Simulation summary

monoclinic ZrO2 in P21/c, Ni on Zr's site, charge 0, spin 1, about C1 symmetry, nucleus: O with 1 Ni at 1.87 Å and 2 Zr at 2.06 to 2.14 Å, 1.87 Å from the atom with the most spin
functional: DD-PBE0 on HSE06 geometries
remark: a lower, rearranged state exists
isotropic ¹⁷O hyperfine coupling a: -3.96 MHz
axial ¹⁷O hyperfine coupling b (A∥ = a + 2b): 2.40 MHz
quadrupole coupling eQVzz/h of ¹⁷O: -5.72 MHz
net spin on the atom (in its Voronoi cell): -0.021 electrons

m-HfO2, Ta(Hf)–N(i) complex, charge -3, spin 1/2, about C1 symmetry, nucleus: O with 3 Hf at 2.04 to 2.19 Å, part of the defect, 3.21 Å from the atom with the most spin
functional: HSE06
isotropic ¹⁷O hyperfine coupling a: -8.77 MHz
axial ¹⁷O hyperfine coupling b (A∥ = a + 2b): -4.39 MHz
quadrupole coupling eQVzz/h of ¹⁷O: 2.05 MHz
field-gradient asymmetry η: 0.89
net spin on the atom (in its Voronoi cell): 0.035 electrons
net s spin on the atom (in its PAW sphere): 0.001 electrons

bixbyite In2O3, Pd(In) defect, charge 0, spin 1/2, on the In site with 6 O at a mean 2.18 Å, about Ci symmetry, nucleus: O with 1 Pd at 2.06 Å and 3 In at 2.18 to 2.24 Å, 2.06 Å from the atom with the most spin, mean of 2 alike
functional: r²SCAN on HSE06 geometries
remark: in a test radical the isotropic part was over 25% off the all-electron value
isotropic ¹⁷O hyperfine coupling a: -14.3 MHz
axial ¹⁷O hyperfine coupling b (A∥ = a + 2b): -2.66 MHz

α-Al2O3 in R-3c, #167, Hf(Al)–V(Al) complex, charge 0, spin 1, about C1 symmetry, nucleus: O with 3 Al at 1.87 to 1.93 Å, 3.26 Å from the atom with the most spin
functional: HSE06
isotropic ¹⁷O hyperfine coupling a: -25.1 MHz
axial ¹⁷O hyperfine coupling b (A∥ = a + 2b): -61.4 MHz
quadrupole coupling eQVzz/h of ¹⁷O: -13.1 MHz
field-gradient asymmetry η: 0.22
net spin on the atom (in its Voronoi cell): 0.789 electrons
net s spin on the atom (in its PAW sphere): 0.012 electrons

α-quartz SiO2, Ge(Si)–Cu(i) complex, charge +2, spin 1/2, about C1 symmetry, nucleus: O with 2 Si at 1.63 to 1.66 Å, 2.46 Å from the atom with the most spin
functional: PBEsol on HSE06 geometries
isotropic ¹⁷O hyperfine coupling a: -12.8 MHz
axial ¹⁷O hyperfine coupling b (A∥ = a + 2b): -4.42 MHz
quadrupole coupling eQVzz/h of ¹⁷O: -4.50 MHz
net spin on the atom (in its Voronoi cell): 0.024 electrons

hexagonal GeO2, F(O)–F(O) complex, charge +1, spin 1/2, about C1 symmetry, nucleus: O with 2 Ge at 1.73 to 1.74 Å, 1.73 Å from the atom with the most spin
functional: DD-PBE0 on HSE06 geometries
remark: this charge is never the stable one
isotropic ¹⁷O hyperfine coupling a: -136 MHz
axial ¹⁷O hyperfine coupling b (A∥ = a + 2b): -10.4 MHz
quadrupole coupling eQVzz/h of ¹⁷O: -9.05 MHz
net spin on the atom (in its Voronoi cell): 0.067 electrons

zircon-type HfSiO4, P(Si)–V(Si) complex, charge 0, spin 1/2, about C1 symmetry, nucleus: O with 1 Si at 1.63 Å and 2 Hf at 2.13 to 2.23 Å, 2.66 Å from the atom with the most spin
functional: HSE06
isotropic ¹⁷O hyperfine coupling a: -6.76 MHz
axial ¹⁷O hyperfine coupling b (A∥ = a + 2b): -3.23 MHz
net spin on the atom (in its Voronoi cell): 0.016 electrons
net s spin on the atom (in its PAW sphere): 0.001 electrons
net p spin on the atom (in its PAW sphere): 0.014 electrons

HfZrO4 in Pc, Sr on Hf's site next to W on Hf's site, polar orthorhombic phase, Hf and Zr in alternate (001) planes, charge +1, spin 1/2, about C1 symmetry, nucleus: O with 1 Hf at 2.08 Å, 1 O at 2.08 Å, 1 Zr at 2.10 Å and 1 Sr at 2.32 Å, with the most spin
functional: HSE06
remark: this charge is never the stable one
isotropic ¹⁷O hyperfine coupling a: -55.5 MHz
axial ¹⁷O hyperfine coupling b (A∥ = a + 2b): -96.7 MHz
quadrupole coupling eQVzz/h of ¹⁷O: -10.1 MHz
field-gradient asymmetry η: 0.37
net spin on the atom (in its Voronoi cell): 0.599 electrons
net s spin on the atom (in its PAW sphere): 0.011 electrons

tetragonal TiSrO3, W(Ti) defect, charge +1, spin 1/2, about C1 symmetry, nucleus: O with 1 W at 1.94 Å, 1 Ti at 2.03 Å and 2 Sr at 2.73 to 2.77 Å, 1.94 Å from the atom with the most spin
functional: HSE06
remark: some of the distortion may be the host's own
isotropic ¹⁷O hyperfine coupling a: 1.34 MHz
axial ¹⁷O hyperfine coupling b (A∥ = a + 2b): -4.90 MHz
quadrupole coupling eQVzz/h of ¹⁷O: -1.69 MHz
field-gradient asymmetry η: 0.40
net spin on the atom (in its Voronoi cell): 0.040 electrons
net p spin on the atom (in its PAW sphere): 0.013 electrons

MgO, Ga(Mg)–Ga(Mg) complex, charge -1, spin 1/2, about C2h symmetry, nucleus: O with 5 Mg at 2.01 to 2.11 Å, 2.44 Å from the atom with the most spin, mean of 2 alike
functional: PBEsol on HSE06 geometries
remark: this charge is never the stable one
isotropic ¹⁷O hyperfine coupling a: -46.4 MHz
axial ¹⁷O hyperfine coupling b (A∥ = a + 2b): -6.57 MHz
quadrupole coupling eQVzz/h of ¹⁷O: 0.12 MHz
net spin on the atom (in its Voronoi cell): 0.048 electrons

cubic Y2O3 in Ia-3, #206, Ge(Y)–N(O) complex, charge -1, spin 1/2, on the Y site with 6 O at a mean 2.28 Å, about C1 symmetry, nucleus: O with 1 Ge at 1.95 Å and 3 Y at 2.31 to 2.48 Å, 1.95 Å from the atom with the most spin
functional: r²SCAN on HSE06 geometries
remark: this charge is never the stable one; in a test radical the isotropic part was over 25% off the all-electron value
isotropic ¹⁷O hyperfine coupling a: -81.4 MHz
axial ¹⁷O hyperfine coupling b (A∥ = a + 2b): -15.1 MHz

rutile TiO2 in P42/mnm, Ga on Ti's site next to Ga on Ti's site, charge -1, spin 1/2, about C2 symmetry, nucleus: O with 3 Ti at 1.94 to 2.00 Å, 2.74 Å from the atom with the most spin, mean of 4 alike
functional: r²SCAN on HSE06 geometries
remark: this charge is never the stable one; in a test radical the isotropic part was over 25% off the all-electron value
isotropic ¹⁷O hyperfine coupling a: -4.44 MHz
axial ¹⁷O hyperfine coupling b (A∥ = a + 2b): -4.82 MHz

hexagonal BN, O(N)–Si(B) complex, at the measured lattice, charge +1, spin 1/2, about Cs symmetry, nucleus: O with 2 B at 1.47 Å and 1 Si at 1.75 Å, part of the defect, 1.75 Å from the atom with the most spin
functional: HSE06
isotropic ¹⁷O hyperfine coupling a: -74.1 MHz
axial ¹⁷O hyperfine coupling b (A∥ = a + 2b): -10.3 MHz
quadrupole coupling eQVzz/h of ¹⁷O: 4.96 MHz
field-gradient asymmetry η: 0.73
net spin on the atom (in its Voronoi cell): 0.072 electrons
net s spin on the atom (in its PAW sphere): 0.008 electrons

beta-Ga2O3, Al(Ga)–Li(Ga) complex, charge +1, spin 3/2, on the Ga site with 4 O at a mean 1.84 Å and the Ga site with 6 O at a mean 2.00 Å, about C1 symmetry, nucleus: O with 3 Ga at 1.85 to 2.00 Å, 4.98 Å from the atom with the most spin
functional: PBEsol on HSE06 geometries
remark: the ground state is unsure
isotropic ¹⁷O hyperfine coupling a: -9.15 MHz
axial ¹⁷O hyperfine coupling b (A∥ = a + 2b): -10.9 MHz
quadrupole coupling eQVzz/h of ¹⁷O: 2.09 MHz
net spin on the atom (in its Voronoi cell): 0.202 electrons